DFT results

crystal & space group & functional & result \\
\hline
alpha-P4S3 & Pnma & the study of doping limits (r²SCAN+rVV10, against HSE06's band edges) & E$_{CBM}$ − E$_{pin}$ for n-type doping 0.33 eV \\
chalcopyrite CdSnAs$_{2}$ & I-42d & the study of doping limits (r²SCAN+rVV10, against HSE06's band edges) & E$_{CBM}$ − E$_{pin}$ for n-type doping -0.80 eV; p-type Fermi-level pinning energy above the valence-band maximum -0.11 eV \\
LaY$_{3}$O$_{6}$ & Ia-3 & the study of doping limits (r²SCAN, against HSE06's band edges) & E$_{CBM}$ − E$_{pin}$ for n-type doping 0.33 eV; p-type Fermi-level pinning energy above the valence-band maximum 0.65 eV \\
Hf$_{2}$N$_{2}$S & P-3m1 & the study of doping limits (r²SCAN, against HSE06's band edges) & E$_{CBM}$ − E$_{pin}$ for n-type doping -0.93 eV; p-type Fermi-level pinning energy above the valence-band maximum 0.06 eV; lower of the n-type and p-type doping limits -0.93 eV \\